{"compound": "Pd3TeSe5", "space_group": "No. 146", "system": "at the lattice parameters of Pt3TeSe5", "method": "r2SCAN-L", "density of states within about 0.2 eV of the Fermi level [states/eV per atom]": 0.396}